Computed values

Crystal; Space group; Case; Functional; Remark; Result
GaAs (gallium(III) arsenide); -; Pt incorporated on the Ga sublattice, charge +1, spin 1, about Cs symmetry, nucleus: As with 4 Ga at 2.45 to 2.46 Å, 6.18 Å from the atom with the most spin; DD-PBE0 on HSE06 geometries; "the ground state is unsure; sensitive to the k-mesh"; "quadrupole coupling eQVzz/h of ⁷⁵As 15.9 MHz; net spin on the atom (in its Voronoi cell) 0.024 electrons"
β-Ga2O3; C2/m; Ti on Ga's site next to interstitial O, charge 0, spin 1/2, on the Ga site with 6 O at a mean 2.00 Å, about C1 symmetry, nucleus: Ti with 7 O at 1.92 to 2.22 Å, part of the defect, 1.93 Å from the atom with the most spin; PBEsol on HSE06 geometries; "not checked against measurements; this charge is never the stable one"; quadrupole coupling eQVzz/h of ⁴⁷Ti 26.2 MHz
bare Ir(111); -; etch step CH3Cl(g) → CH3 (on 1 Ir) + Cl (on 3 Ir) (CH3Cl breaking its C-Cl bond), 1.02 nm² cell; r2SCAN+rVV10; not checked against measurements; "adsorption energy before reaction (negative if bound) -0.68 eV; reaction energy (from the separated reactants to the product) -1.65 eV"
Si (silicon); -; substitutional Ag impurity, charge +1, spin 1, about Cs symmetry, nucleus: Si with 3 Si at 2.33 to 2.35 Å and 1 Ag at 2.49 Å, with the most spin; DD-PBE0 on HSE06 geometries; the ground state is unsure; net spin on the atom (in its Voronoi cell) 0.287 electrons
ZrN(100)-supported Re_5 cluster (bare support); -; unreacted with the surface; DFT-PBEsol; "the same calculation in r2SCAN+rVV10 missed its lab check; the flat form isn't level"; energy of the heaped or upright form less the flat-lying form -1.32 eV
iPrOH adsorbed on GaN(0001), with OH on three in four of the top Ga atoms and H2O on the rest; -; coverage 0.95 per nm², intact; r2SCAN+rVV10; "the slab has an unscreened polarization field; the surface is metastable, as it has a lower form"; "shortest hydrogen bond (O-H···O, from the adsorbate's H to the acceptor) 1.58 Å; largest change in O-H bond length on adsorption 0.045 Å"
gas-phase ligand-exchange reaction TaH(CH3O)4 + SiH4 → TaH2(CH3O)3 + SiH3OCH3; -; -; ωB97M-V//ωB97X-D3(BJ); -; "Eckart tunneling factor at the highest transition state (100 °C) 1; Eckart tunneling factor at the highest transition state (200 °C) 1; Eckart tunneling factor at the highest transition state (300 °C) 1; Eckart tunneling factor at the highest transition state (400 °C) 1"
GaSb (gallium antimonide); -; Ga vacancy, in its lowest form at each charge; DFT-r2SCAN; not checked against measurements; isotropic principal value of the elastic dipole (positive if it expands the crystal) (charge -3, Fermi level at the valence band top) -6.8 eV
In2O3 in the amorphous state; -; "In atom (bonded to 6 O; 3.71 Å from the defect) at interstitial H (charge -1; as a hydroxyl; nearest metals In at 2.6 Å, In at 2.7 Å, In at 2.7 Å, In at 2.9 Å and In at 2.9 Å)"; LAK on r2SCAN geometries; "such values missed their lab check, which had only other elements; a learned potential made the glass; metals trap two of the electrons, and in HSE06 such forms are almost never as stable as charge +1; includes a lasting rearrangement of the glass"; quadrupole coupling C_Q of ¹¹⁵In 120 MHz
alpha-cristobalite SiO2 (101) surface carrying 4.9 × 10¹⁴ single silanols/cm²; -; band of the O-H stretch of weakly hydrogen-bonded OH bonded to Hf and Si (one mode per cell) at the reacting site after the step O-HfCl3* + iPrOH → O-HfCl2(OiPr)* + HCl (earlier: HfCl4 binds at O-H and loses Cl as HCl), 1.6 nm² cell; r2SCAN+rVV10; "not checked against measurements; the product may have lower forms"; infrared intensity (per cell, field normal to the surface) 0.2 km/mol
polar orthorhombic (Pca21) HfO2 with Sc on 12.5% of the cation sites and W on 6.25% of the cation sites; -; stress-free, one quasi-random Hf26Sc4W2O64 cell; r2SCAN+rVV10; -; "effective coordination number of O 3.3; mean bond length of O 2.108 Å"
zinc-blende ZnS(110), with one H2S for each top Zn, a third of them split into SH and H; -; reaction S-H* + ZnEt2 → S-ZnEt* + C2H6 (first ligand exchange), 1.22 nm² cell; ωB97M-V//r2SCAN+rVV10; "not checked against measurements; the reference surface relaxed to a lower form"; "adsorption energy before reaction (negative if bound) -0.82 eV; reaction energy (from the separated reactants to the separated products) -2.29 eV; reaction energy (from the separated reactants to the separated products, at the best site found) -2.67 eV; reaction energy (from the separated reactants to the adsorbed products, before desorption) -2.59 eV; desorption energy of the gaseous product 0.30 eV"